Simulation summary

| Formula | Symmetry | Case | Functional | Result |
|---|---|---|---|---|
| GaPd3AuNi | P-6m2 | - | optPBE-vdW | density of states N(E) averaged over approximately E_F ± 0.2 eV 0.567 states/eV per atom |
| Xe | Fm-3m | at 2 GPa | HSE06+D3 | atomic volume 49 A^3/atom |
| ZnCu2MgO4 | Pmm2 | Pmm2 atomic arrangement with 67% mixed pairs | HSE06 | calculated band-gap energy 0.0 eV |
| Mo12Al3Ir | Fm-3 | - | SevenNet-0 (machine-learned potential) | incompressibility 235 GPa |